Computed values

vdW-DF2 predicts that adsorbed HF on bare Nb(110) (undissociated, 0.81 molecules/nm²) (remark: at best metastable, as a reacted form is lower in r2SCAN+rVV10) has a shortest bond from adsorbate F to surface Nb of 2.60 Å.